Computed values

Os in P63/mmc, interstitial N, most stable site, N next to 4 Os by r2SCAN meta-GGA (remark: rough, from a coarse k-mesh) → relaxation volume 10.6 Å³
SiO$_2$(101) (α-cristobalite, 4.9 single silanols/nm²), band of the bend of OH bonded to Si (mixed with the Si-O stretch of OH bonded to Si; motion of the slab's own bonds; 5 modes per cell) at the reacting site after the step O-HfCl3* + Me2NNH2 → O-HfCl2(NHNMe2)* + HCl (earlier: HfCl4 binds at O-H and loses Cl as HCl), 1.6 nm² per periodic cell by DFT (PBEsol) (remark: not checked against measurements; the product may have lower forms) → infrared intensity (per cell, field normal to the surface) 220 km/mol
wurtzite AlN in P63mc, Si on Al's site next to a vacancy of Al, charge 0, spin 1, about C1 symmetry, nucleus: Al with 4 N at 1.87 to 1.90 Å, 1.87 Å from the atom with the most spin by HSE06 hybrid DFT (remark: the isotropic part lacks core polarization) → isotropic ²⁷Al hyperfine coupling a -14.2 MHz, axial ²⁷Al hyperfine coupling b (A∥ = a + 2b) 0.51 MHz
one Ar atom on free-standing monolayer h-BN with a single B vacancy, at the transition state for passing through by r2SCAN+rVV10 → widening of the opening (mean in-plane move of the nearest B atoms away from the guest) 0.07 Å
silylation channel of the gas-phase BBr$_3$ + Si$_2$Cl$_6$ reaction leading to BBr$_2$SiCl$_3$ + SiBrCl$_3$ by ωB97X-D3(BJ) → B-Br distance (reacting bond in the first reactant) 1.89 Å, B-Br Mayer bond order (reacting bond in the first reactant) 1.38, Hirshfeld charge on the B in the first reactant 0.09 e, Si-Si distance (reacting bond in the second reactant) 2.31 Å, Si-Si Mayer bond order (reacting bond in the second reactant) 0.90, Hirshfeld charge on the Si at the reaction site in the second reactant 0.24 e
4H-SiC in P63mc, Mg on Si's site next to vanadium (V, which isn't a vacancy) on Si's site, 4H polytype, charge +1, spin 1, on the hexagonal site of Si and the quasi-cubic site of Si, about Cs symmetry, nucleus: Si with 4 C at 1.86 to 1.89 Å, 1.86 Å from the atom with the most spin, mean of 2 alike by HSE06 hybrid DFT → net spin on the atom (in its Voronoi cell) 0.008 electrons, net s spin on the atom (in its PAW sphere) -0.003 electrons, net p spin on the atom (in its PAW sphere) -0.004 electrons, net d spin on the atom (in its PAW sphere) 0.009 electrons
zinc-blende Ge$_{0.5}$Si$_{0.5}$, copper at an interstitial site, ordered structure, +1 charge state by r2SCAN + T-matrix (remark: not checked against measurements; the real, disordered material conducts heat much less well; rough, as an atom is too loosely held to be harmonic) → lowest resonant phonon-scattering frequency (sharp or broad, from the scattering phase shifts) 1.8 THz
bare Pt(111) slab, Cl atom (bonded to 3 Pt of the surface) of adsorbed atomic Cl, surface coverage 0.94 nm⁻² by r2SCAN ΔSCF on r2SCAN+rVV10 geometries (remark: not checked against measurements) → core-level Cl 2p3/2 binding-energy shift (relative to Cl bonded to H in gaseous HCl, after adding the adsorbate-free surface's work function) -3.12 eV, initial-state part of the Cl 2p3/2 shift (relative to Cl bonded to H in gaseous HCl, after adding the adsorbate-free surface's work function) 1.77 eV, final-state (screening) part of the Cl 2p3/2 shift (relative to Cl bonded to H in gaseous HCl, after adding the adsorbate-free surface's work function) -4.89 eV
a-InGaZnO (In:Ga:Zn = 2:1:1), Zn atom (bonded to 4 O; 2.92 Å from the defect) at an O vacancy (charge +2; the missing O was bonded to 1 In, 2 Ga and 1 Zn; nearest metals In at 1.9 Å, Ga at 2.2 Å, Zn at 2.2 Å, Ga at 2.3 Å and Zn at 2.9 Å) by r2SCAN meta-GGA (remark: not checked against measurements; a learned potential made the glass; without the cell's charged background, about 0.2 eV higher per unit of positive charge; with the core hole its sign may differ) → initial-state Zn 1s binding-energy shift (relative to its element's mean in the defect-free film) 0.00 eV, initial-state Zn 1s binding-energy shift (relative to the same atom without the defect) -0.17 eV
W(110) with one threefold-site O atom per two top-layer W atoms (2×1 periodicity), reacted Mo(CO)6 (split into C5MoO5 (on O) and CO (on W)), surface coverage 0.88 nm⁻² by r2SCAN on r2SCAN+rVV10 geometries (remark: other products may be lower) → work function with the adsorbate 5.32 eV
Ru(10-11) substrate under thermal ALD of Ru (Ru(chd)(CO)$_3$ dose, then O$_2$, then H$_2$), doses: 10 Pa for 2 s then 100 Pa for 10 s then 100 Pa for 10 s, with 5 s purges, chd: 1,3-cyclohexadiene by a mean-field microkinetic model on r2SCAN+rVV10//rev-vdW-DF2 (worse than guessing on published processes) (remark: this model missed its lab check; the precursor already loosens a ligand as it lands; the model has no sink for the precursor's carbon, so any that stays limits growth; saturation is unsure, as dense layers rebuild the surface) → lowest temperature of the ALD window (scanned from 50 to 400 °C) 75 °C
gas-phase CH$_3$CH$_2$I activation by Mo(C$_6$H$_6$)(CO)$_2$ through oxidative addition to yield Mo(C$_2$H$_5$)(C$_6$H$_6$)I(CO)$_2$ by ωB97X-D3(BJ) (remark: the path may end in a higher isomer of the product) → reaction entropy at 298 K and 1 bar -184.5 J/(mol K), zero-point contribution to the reaction enthalpy 6.3 kJ/mol
ZnF$_2$(110) + 1 ZnF$_2$ unit, ligand transfer F* + SiHCl(CH3)2 → Cl* + SiHF(CH3)2, which hands Cl to the added Zn atom (originally bonded to 5 F), 1.65 nm² slab cell by r2SCAN+rVV10 → Cl-Zn distance at the transition state (a bond that the reaction forms) 2.21 Å, Si-F distance at the transition state (a bond that the reaction forms) 1.87 Å, Si-Cl distance at the transition state (a bond that the reaction breaks) 2.52 Å, F-Zn distance at the transition state (a bond that the reaction breaks, shorter of two) 2.03 Å, F-Zn distance at the transition state (a bond that the reaction breaks, longer of two) 2.22 Å, lower bound on the transition state's imaginary frequency 141 cm-1
O interstitial in an amorphous Ga-Zn mixed oxide (Ga:Zn = 2:1 by moles of metal), site average by DD-PBE0 (remark: a learned potential made the glass; not checked against measurements; a lower hop is often missed) → lowest single-hop barrier (charge -2, the spare oxide ion moves on) 1.01 eV
In-Zn-O in the amorphous phase (In:Zn at. ratio 1:2), H atom (of a hydroxyl; nearest O at 0.970 and 2.68 Å; its O has Zn at 2.00 Å (which has 4 O), Zn at 2.03 Å (4 O), Zn at 2.13 Å (4 O)) at interstitial H (charge -1; as a hydroxyl; nearest metals Zn at 2.3 Å, In at 2.4 Å, Zn at 2.5 Å, Zn at 2.6 Å and In at 3.1 Å) by r2SCAN meta-GGA (remark: such values missed their lab check, which had only other elements; a learned potential made the glass; it may ionize in a larger cell; metals trap two of the electrons, and in HSE06 such forms are almost never as stable as charge +1; includes a lasting rearrangement of the glass) → quadrupole coupling C_Q of ²H 0.289 MHz, field-gradient asymmetry η 0.03
silylation channel of the gas-phase SiH$_2$I$_2$ + Si$_2$Cl$_6$ reaction leading to SiHI$_2$SiCl$_3$ + SiHCl$_3$ by PW6B95-D3(BJ)//ωB97X-D3(BJ) (remark: not checked against measurements) → activation enthalpy at 298 K (from separated reactants, singlet path) 241.3 kJ/mol